First-principles data

hydroxylated α-cristobalite SiO2(101) with 4.9 single silanols per nm², reaction O-H* + Si2Cl6 → O-Si(SiCl3)Cl2* + HCl (first ligand exchange; SiCl3 = trichlorosilyl), periodic surface cell, 1.63 nm² | transition-state theory on HSE06-D3(BJ)//r²SCAN+rVV10 (remark: r2SCAN+rVV10 missed its lab check on barriers) | base-10 logarithm of the rate constant (s⁻¹) at 300 °C, with the adsorbed state as the initial state 6.0 | base-10 logarithm of the rate constant (s⁻¹) at 400 °C, with the adsorbed state as the initial state 6.8
clean Si(001)-(2×1) surface, reaction SiH3CH3(g) → SiH2CH3* + H* (dissociative adsorption) at the two atoms of one dimer (bare Ge and bare Ge), periodic surface cell, 2.36 nm² | transition-state theory on HSE06-D3(BJ)//r²SCAN+rVV10 (remark: r2SCAN+rVV10 missed its lab check on barriers) | base-10 logarithm of the rate constant (s⁻¹) at 800 °C, with the adsorbed state as the initial state 9.4 | base-10 logarithm of the rate constant (s⁻¹) at 1000 °C, with the adsorbed state as the initial state 9.8
otherwise passivated Si(001)-(2×1):Cl surface, reaction AsH2C(CH3)3(g) → AsHC(CH3)3* + H* (dissociative adsorption) at the two atoms of one dimer (bare Si and bare Si), slab area 2.36 nm² per cell | transition-state theory on HSE06-D3(BJ)//r²SCAN+rVV10 (remark: r2SCAN+rVV10 missed its lab check on barriers) | log_10 k(400 °C) for barrier crossing by the adsorbed reactant (k in s⁻¹) 7.4 | log_10 k(600 °C) for barrier crossing by the adsorbed reactant (k in s⁻¹) 8.7 | log_10 k(800 °C) for barrier crossing by the adsorbed reactant (k in s⁻¹) 9.5 | log_10 k(1000 °C) for barrier crossing by the adsorbed reactant (k in s⁻¹) 10.1
Pt(111), with a quarter layer of O in fcc hollows (2×2), reaction RuCp2 → Ru(C5H5)* + C5H5* (dissociative adsorption), 1.07 nm² cell | transition-state theory on rev-vdW-DF2//r²SCAN+rVV10 (remark: r2SCAN+rVV10 missed its lab check on barriers; a lower path may exist; its electronic state is in doubt) | base-10 logarithm of the rate constant (s⁻¹) at 100 °C, with the adsorbed state as the initial state 4.1 | base-10 logarithm of the rate constant (s⁻¹) at 200 °C, with the adsorbed state as the initial state 5.8 | base-10 logarithm of the rate constant (s⁻¹) at 300 °C, with the adsorbed state as the initial state 7.0 | base-10 logarithm of the rate constant (s⁻¹) at 400 °C, with the adsorbed state as the initial state 7.8
β-Si3N4 (0001) surface with NH2 and NH densities of 6.0 and 6.0 nm⁻², respectively, reaction N-SiH3* + NH3 → N-SiH2(NH2)* + H2 (co-reactant's ligand exchange; following N-H* + SiH3(NiPr2) → N-SiH3* + HNiPr2; the grafted Si is bonded to one NH of the surface), periodic surface cell, 1.50 nm² | transition-state theory on rev-vdW-DF2//r²SCAN+rVV10 (remark: r2SCAN+rVV10 missed its lab check on barriers) | base-10 logarithm of the rate constant (s⁻¹) at 300 °C, with the adsorbed state as the initial state -2.5
adsorbate-free InAs(110), reaction N (adatom) + As (top layer) → N (top layer) + As (adatom) (an adatom's exchange into the top layer), periodic surface cell, 1.57 nm² | transition-state theory on r²SCAN+rVV10 (remark: not checked against measurements) | log10 of the rate coefficient in s⁻¹ for the barrier crossing out of an intermediate at 400 °C 4.6 | log10 of the rate coefficient in s⁻¹ for the barrier crossing out of an intermediate at 550 °C 6.1 | log10 of the rate coefficient in s⁻¹ for the barrier crossing out of an intermediate at 700 °C 7.1
Mo(110) with 0.9 O/nm² on the terrace, etch step *MoO2 + *O → MoO3(g) (the Mo is an adatom, and takes O from the terrace), 1.12 nm^2 surface supercell | transition-state theory on rev-vdW-DF2//r²SCAN+rVV10 (remark: not checked against measurements; its electronic state is in doubt; the products lie above the transition state) | log10(k [s⁻¹]) of the activated step at 25 °C -3.7 | log10(k [s⁻¹]) of the activated step at 250 °C 3.6 | log10(k [s⁻¹]) of the activated step at 600 °C 7.5